Simulation summary

compound, system, method, remark, result
Ge–Ge bond scission in Ge(GeH3)(OH)2-GeH3 (Ge cluster model) by aqueous OH⁻ in the presence of N(CH3)4⁺, "1 M pre-complexed etchant, +3 explicit H2O, associative route", ωB97M-V/SMD//B3LYP-D4, this method missed its lab check; ωB97M-V's barriers for Ge and SiGe are far above those from measured etch rates, "ΔG‡(25 °C, largest rise from reactants or any earlier minimum) 63.0 kJ mol⁻¹; common logarithm of the transition-state theory (TST) rate per bond per second with 1 molar pre-associated etchant at 25 °C 1.7"
gaseous cyclohexene, "C atom (bonded to 2 H and 2 C; C-C 1.53 Å; one of 2 alike), isolated molecule", RPBE ΔSCF on r²SCAN+rVV10 geometries, -, vacuum-referenced C 1s core-level binding energy calibrated against one experimental peak 290.39 eV; C 1s core-level shift with respect to C bound to 4 H atoms in gaseous CH4 -0.45 eV
bond-breaking step that turns adsorbed AlCl3I into adsorbed AlCl2I plus chlorine adatom on Al/Sc-terminated Al3Sc(111), -, optB88-vdW//rev-vdW-DF2, this method puts whole depositions too far uphill, "reaction energy E_rxn, non-interacting separate adsorbates -0.70 eV"
"In-Ga-Zn oxide (amorphous, 3:1:1 metal atomic ratio)", "O atom (bonded to 4 In; 3.62 Å from the defect) at an O vacancy (charge +2; the missing O was bonded to 2 In and 1 Ga; nearest metals Ga at 1.9 Å, In at 2.2 Å, In at 2.2 Å, In at 3.4 Å and In at 3.8 Å)", DFT-r2SCAN, such values missed their lab check; a learned potential made the glass; includes a lasting rearrangement of the glass, ¹⁷O QCC (C_Q) 2.85 MHz; EFG asymmetry parameter η 0.21
the reaction 5 MoF6(g) + 13 SiH3CH3(g) → Mo5Si3(s) + 10 SiF3CH3(g) + 39/2 H2(g) + 3 CH3(g), -, CCSD(T) with measured sublimation enthalpies and rev-vdW-DF2's formation energy of the solid, -, reaction enthalpy at 298 K -46.27 eV
"hydroxylated α-cristobalite SiO2(101) (single silanols, 4.9 OH/nm²)", "band of the Si-O stretch of OH bonded to Si (mixed with the bend of OH bonded to Si; motion of the slab's own bonds; 5 modes per cell) at the reacting site before the step O-H* + HfCl4 → O-HfCl3* + HCl, cell area 1.6 nm²", r²SCAN+rVV10, such values missed their lab check in r2SCAN+rVV10, intensity-weighted mean harmonic frequency 917 1/cm; ν̃_harm with H replaced by ²H 880 1/cm
a free-standing (110) film of 8 cation layers cut from polar orthorhombic (Pca21) ZrO2, "polar axis c, with 3 HF taken up on each face per 37 Å² cell", r²SCAN+rVV10, not checked against measurements, mean d(cation–F) for 1-coordinate F at the surface 1.98 Å; mean QTAIM charge of surface fluorine bonded to 1 cation -0.74 e; average bond length d_avg of surface F coordinated to 2 metal atoms 2.18 Å; average q_Bader of surface F bound to 2 cations -0.78 e; average bond length d_avg of surface O coordinated to 3 metal atoms 2.10 Å; average q_Bader of surface O bound to 3 cations -1.31 e
gas-phase abstraction reaction of H atoms with SiBr4 to give SiBr3 and HBr, -, r²SCAN-D4//ωB97X-D3(BJ), -, molar reaction enthalpy ΔrH at T = 298 K -6.9 kJ mol⁻¹